Computed values

Calculations on Rb₂I₂BrCl [Cm, monoclinic] with r²SCAN yield a lattice constant a of 23.30 Å, a b-axis length of 4.759 Å, a unit-cell parameter c of 4.738 Å, a mass per unit volume of 3.415 g/cm^3, an average nearest-neighbor distance of 3.085 Å and a lattice angle β of the conventional cell of 90.98 °.

With HSE06, we obtain for Be₂MgSe₃ [Cc, monoclinic] a calculated minimum direct energy gap of 3.887 eV.

Calculations on GaIBr [C2/m, monoclinic] with vdW-DF-cx yield a bulk modulus B_0 of 11 GPa.

Calculations on CuIrBa₂ [R3m, rhombohedral] with LDA yield a V/N of 32 Å^3/atom.

Calculations on GaNb [P2₁/m, monoclinic] with LDA yield an electronic density of states near the Fermi level (within about 0.4 eV) of 0.304 states/eV per atom.

With vdW-DF-C09, we obtain for In₃Pd₂Mg [P6/mmm, hexagonal] (remark: without LO-TO splitting) a highest phonon wavenumber at q = 0 (without LO–TO splitting) of 251 cm^-1.

Calculations on IrCoRu₂Mo₂Si₆ [Fmm2, orthorhombic] with PET-OMat-S (machine-learned potential) yield a V/N of 15 Å^3/atom.

With r²SCAN, we obtain for PbTiO₃ (lead titanate) [Pm-3m, cubic] (at the lattice parameters of PbWO₃) a softest optical mode frequency at q = 0 (negative if unstable) of -239.2 cm^-1.